When the reaction N-H* + Ru(EtCp)2 → N-Ru(EtCp)* + EtCpH (Ru(EtCp)2 = bis(ethylcyclopentadienyl)ruthenium) at a full inhibitor layer of pinacolborane (bound by HBpin + H* → BC6H12O2* + H2; 1.7 per nm²), less one molecule per cell, on amorphous Si<sub>3</sub>N<sub>4</sub> with 4.3×10¹⁴ cm⁻² NH<sub>2</sub> and 4.3×10¹⁴ cm⁻² NH (1.16 nm² cell) is calculated with r²SCAN+rVV10 (remark: not checked against measurements; its edge-sharing tetrahedra may be unusually reactive; one patch of a glass that a learned potential made; the slab has a lower form), the apparent barrier (transition state vs. separated reactants) is 1.31 eV, the energy barrier with respect to the adsorbed state is 2.44 eV, the inhibitor-induced shift in transition-state energy (inhibited minus uninhibited surface, each at its best site) is -0.30 eV, the reaction energy before product desorption, relative to the separated reactants is 0.97 eV and the ΔE<sub>rxn</sub> (separated reactants → separated products) is 2.08 eV.
When the reaction [C6H6N]* + HfCl4 → Cl* + [C6H6N]HfCl3 at a full inhibitor layer of aniline (bound by aniline → C6H6N* + H*; 2.7 per nm²) on clean, unfunctionalized surface of amorphous Al<sub>2</sub>O<sub>3</sub> (1.11 nm² cell) is calculated with rev-vdW-DF2//r²SCAN+rVV10 (remark: not checked against measurements; from a constrained structure, not a true saddle; one patch of a glass that a learned potential made; the products lie above the transition state), the apparent barrier (transition state vs. separated reactants) is -0.42 eV.
When the reaction HfCl4 → HfCl3* + Cl* at a full inhibitor layer of butanethiol (bound by BuSH → C4H9S* + ½ H2; 5.7 per nm²), less one molecule per cell, on (2×2)-O/Ru(0001) with 1/4 ML of O at hcp sites (1.76 nm² cell) is calculated with rev-vdW-DF2//r²SCAN+rVV10 (remark: not checked against measurements; from a constrained structure, not a true saddle; the inhibitors move aside, over an unknown barrier; the reference layer relaxed to a lower form; the top may be a constrained point on the way into the layer), the apparent barrier (transition state vs. separated reactants) is 0.54 eV and the inhibitor-induced shift in transition-state energy (inhibited minus uninhibited surface, each at its best site) is 2.44 eV.
When the reaction O-H* + Hf(NMe2)4 → O-Hf(NMe2)3* + HNMe2 (Hf(NMe2)4 = tetrakis(dimethylamido)hafnium) at a full inhibitor layer of benzoic acid (bound by PhCOOH + OH* → C7H5O2* + H2O; 5.0 per nm²), less one molecule per cell, on amorphous HfO<sub>2</sub> surface with an OH density of 6.7 nm⁻² (1.19 nm² cell) is calculated with HSE06-D3(BJ)//r²SCAN+rVV10 (remark: not checked against measurements; a higher saddle may lie on the way; a surface atom is drawn up, over an unknown barrier; an unconfirmed saddle; one patch of a glass that a learned potential made; the inhibitors move aside, over an unknown barrier), the apparent barrier (transition state vs. separated reactants) is 2.18 eV, the energy barrier with respect to the adsorbed state is 2.98 eV and the inhibitor-induced shift in transition-state energy (inhibited minus uninhibited surface, each at its best site) is 4.23 eV.
We ran rev-vdW-DF2//r²SCAN+rVV10 on the reaction Mo(cht)(CO)3 → Mo(cht)(CO)2* + CO* (Mo(cht)(CO)3 = tricarbonyl(cycloheptatriene)molybdenum) on uncovered cubic TaN(100) in a distorted form (1.54 nm² cell) (remark: r2SCAN+rVV10 missed its lab check on barriers; a structure isn't fully relaxed; its electronic state is in doubt; the ideal slab's distortion is peculiar to this cell) and found that its apparent barrier (transition state vs. separated reactants) is -1.48 eV.
When the reaction Ru(EtCp)2 → C14H17Ru* + H* (by C-H scission; Ru(EtCp)2 = bis(ethylcyclopentadienyl)ruthenium) on bare Cu(100) slab (1.01 nm² cell) is calculated with optB88-vdW//r²SCAN+rVV10 (remark: r2SCAN+rVV10 missed its lab check on barriers), the apparent barrier (transition state vs. separated reactants) is 0.13 eV.
When the reaction MoCl5 → MoCl4* + Cl* at a full inhibitor layer of acetic acid (bound by AcOH + OH* → C2H3O2* + H2O; 4.1 per nm²), less one molecule per cell, on amorphous MoO<sub>3</sub> with 4.1 × 10¹⁴ OH/cm² (model of Mo native oxide) (1.46 nm² cell) is calculated with optB88-vdW//r²SCAN+rVV10 (remark: not checked against measurements; a structure isn't fully relaxed; from a constrained structure, not a true saddle; may be too low, as electrons probably enter the slab's coarsely sampled conduction band; one patch of a glass that a learned potential made; the reference layer relaxed to a lower form), the apparent barrier (transition state vs. separated reactants) is -0.78 eV and the inhibitor-induced shift in transition-state energy (inhibited minus uninhibited surface, each at its best site) is 0.10 eV.
We ran RPBE//r²SCAN+rVV10 on the reaction Ru(EtCp)(NC4H4) → C11H12NRu* + H* (by C-H scission, with the H going to the surface's N; Ru(EtCp)(NC4H4) = (ethylcyclopentadienyl)(pyrrolyl)ruthenium) on clean (100) surface of TiN (1.16 nm² cell) (remark: r2SCAN+rVV10 missed its lab check on barriers; crowded by its periodic images) and found that its apparent barrier (transition state vs. separated reactants) is 1.52 eV.
When the reaction MoO2Cl2 → MoO2Cl* + Cl* at a full inhibitor layer of (dimethylamino)trimethylsilane (bound by SiMe3(NMe2) → SiC5H14N* + ½ H2; 1.9 per nm²) on bare Ir(111) slab (1.59 nm² cell) is calculated with r²SCAN+rVV10 (remark: not checked against measurements; from a constrained structure, not a true saddle; the inhibitors move aside, over an unknown barrier; the top may be a constrained point on the way into the layer), the apparent barrier (transition state vs. separated reactants) is -0.29 eV and the inhibitor-induced shift in transition-state energy (inhibited minus uninhibited surface, each at its best site) is 2.12 eV.
When the reaction MoO2Cl2 → MoO2Cl* + Cl* at a full inhibitor layer of aniline (bound by aniline + OH* → C6H6N* + H2O; 3.3 per nm²) on hydroxylated h-La<sub>2</sub>O<sub>3</sub>(0001) with 10.0 OH nm⁻² (1.20 nm² cell) is calculated with rev-vdW-DF2//r²SCAN+rVV10 (remark: not checked against measurements; from a constrained structure, not a true saddle; the constraint may raise the top; the slab has a lower form; the surface has many forms, and lower ones may exist), the apparent barrier (transition state vs. separated reactants) is 0.32 eV, the energy barrier with respect to the adsorbed state is 0.96 eV and the inhibitor-induced shift in transition-state energy (inhibited minus uninhibited surface, each at its best site) is 2.98 eV.
We ran r²SCAN+rVV10 on the reaction Si-H* + MoOCl4 → Si-(MoOCl4·H)* on H/Si(110) (1 H on each first-layer Si) (1.25 nm² cell) (remark: this method missed its lab check on barriers; the path was followed in a higher electronic state) and found that its apparent barrier (transition state vs. separated reactants) is 0.57 eV.
When the reaction [C6H6N]* + TaCl5 → Cl* + [C6H6N]TaCl4* at a full inhibitor layer of aniline (bound by aniline → C6H6N* + ½ H2; 2.7 per nm²) on bare W(110) (1.48 nm² cell) is calculated with rev-vdW-DF2//r²SCAN+rVV10 (remark: not checked against measurements; an unconfirmed saddle), the apparent barrier (transition state vs. separated reactants) is -0.86 eV and the energy barrier with respect to the adsorbed state is 0.19 eV.
We ran HSE06-D3(BJ)//r²SCAN+rVV10 on the reaction O-H* + Ni(dmap)2 → O-Ni(dmap)* + Hdmap (Ni(dmap)2 = bis(1-dimethylamino-2-propoxo)nickel) at a full inhibitor layer of (dimethylamino)trimethylsilane (bound by SiMe3(NMe2) + H* → SiC3H9* + C2H7N; 2.8 per nm²) on amorphous SiO2 with 4.1 OH per nm² (1.45 nm² cell) (remark: not checked against measurements; from a constrained structure, not a true saddle; its electronic state is in doubt; one patch of a glass that a learned potential made; the slab has a lower form) and found that its apparent barrier (transition state vs. separated reactants) is 2.20 eV and its inhibitor-induced shift in transition-state energy (inhibited minus uninhibited surface, each at its best site) is 4.01 eV.
When the reaction Ru(EtCp)2 → C14H17Ru* + H* (by C-H scission, and then H2O leaves to the gas; Ru(EtCp)2 = bis(ethylcyclopentadienyl)ruthenium) at a full inhibitor layer of (dimethylamino)trimethylsilane (bound by SiMe3(NMe2) + H* → SiC3H9* + C2H7N; 2.8 per nm²) on wurtzite CoO(0001) with 5.7 bridging OH per nm² (a model of cobalt's native oxide) (1.40 nm² cell) is calculated with rev-vdW-DF2//r²SCAN+rVV10 (remark: not checked against measurements; from a constrained structure, not a true saddle; the highest top is that of the by-product's leaving; the true top may be higher; this method nearly closes the oxide's gap), the apparent barrier (transition state vs. separated reactants) is 2.37 eV, the energy barrier with respect to the adsorbed state is 2.92 eV and the energy of an earlier top, at which the bonds change (relative to the separated reactants) is 1.99 eV.
We ran rev-vdW-DF2//r²SCAN+rVV10 on the reaction Ru(cymene)(C6H7)* + H2 → Ru(C6H7)(H2)* + cymene (with the co-reactant's H-H bond parted) on Cu2O(100) with 5.6 bridging OH per nm² (a model of copper's native oxide), carrying the product of Ru(cymene)(chd) → C16H21Ru* + H* (by C-H scission, and then H2O leaves to the gas, taking the surface's OH with it) (1.43 nm² cell) (remark: not checked against measurements; a lower path may exist; from a constrained structure, not a true saddle; the precursor's own reaction is doubtful) and found that its apparent barrier (transition state vs. separated reactants) is 1.44 eV.
When the reaction MoCl5 → MoCl4* + Cl* at a full inhibitor layer of CF3C2H4SH (bound by CF3C2H4SH → C3H4SF3* + ½ H2; 5.9 per nm²) on bare Mo(110) slab (1.54 nm² cell) is calculated with r²SCAN+rVV10 (remark: not checked against measurements; the top may be a constrained point on the way into the layer), the apparent barrier (transition state vs. separated reactants) is 4.31 eV.
We ran ωB97M-V//r²SCAN+rVV10 on the reaction O-H* + Zr(NMe2)4 → O-Zr(NMe2)3* + HNMe2 (Zr(NMe2)4 = tetrakis(dimethylamido)zirconium) at a full inhibitor layer of acetylacetone (enol) (bound by Hacac + OH* → C5H7O2* + H2O; 3.0 per nm²) on hydroxylated m-ZrO<sub>2</sub>(-111) with 4.5 × 10¹⁴ bridging OH/cm² (1.33 nm² cell) (remark: not checked against measurements; the inhibitors move aside, over an unknown barrier) and found that its apparent barrier (transition state vs. separated reactants) is 1.89 eV, its energy barrier with respect to the adsorbed state is 2.65 eV, its inhibitor-induced shift in transition-state energy (inhibited minus uninhibited surface, each at its best site) is 4.60 eV, its reaction energy before product desorption, relative to the separated reactants is 1.68 eV and its ΔE<sub>rxn</sub> (separated reactants → separated products) is 0.80 eV.
We ran rev-vdW-DF2//r²SCAN+rVV10 on the reaction O-H* + HfCl4 → O-HfCl3* + HCl at a full inhibitor layer of trimethoxy(propyl)silane (bound by Si(nPr)(OMe)3 + H* → SiC5H13O2* + CH4O; 2.0 per nm²) on amorphous WO<sub>3</sub> with 4.1 OH/nm² (model of the native oxide on W) (1.46 nm² cell) (remark: not checked against measurements; a higher saddle may lie on the way; an unconfirmed saddle; one patch of a glass that a learned potential made) and found that its apparent barrier (transition state vs. separated reactants) is 0.57 eV, its energy barrier with respect to the adsorbed state is 1.30 eV and its inhibitor-induced shift in transition-state energy (inhibited minus uninhibited surface, each at its best site) is 1.17 eV.
We ran r²SCAN+rVV10 on the reaction Ru(EtCp)2 → Ru(EtCp)* + EtCp* (Ru(EtCp)2 = bis(ethylcyclopentadienyl)ruthenium) at a full inhibitor layer of (dimethylamino)trimethylsilane (bound by SiMe3(NMe2) → SiC5H14N* + ½ H2; 2.0 per nm²), less one molecule per cell, on bare Rh(111) slab (0.99 nm² cell) (remark: not checked against measurements; from a constrained structure, not a true saddle; r2SCAN+rVV10's magnetism here may be an artefact) and found that its apparent barrier (transition state vs. separated reactants) is 0.12 eV and its inhibitor-induced shift in transition-state energy (inhibited minus uninhibited surface, each at its best site) is 2.63 eV.